Simulation summary

CeYCu2O2S2 (P4mm) by r2SCAN -> magnetisation μ0M 0.092 T
K3CeCd2O6 (C2/m) by r2SCAN -> magnetisation μ0M 0.062 T